Calculated properties

tetragonal BaTiO3 (P4mm), Nb on Ba's site
functional: r2SCAN meta-GGA
remark: the perfect host is probably unstable at 0 K
shortest Nb–O bond length, q = +3: 1.92 angstrom
Nb displacement from the ideal lattice site, charge state +3: 0.98 angstrom
shortest Nb–O bond length, q = +2: 1.97 angstrom
Nb displacement from the ideal lattice site, charge state +2: 0.94 angstrom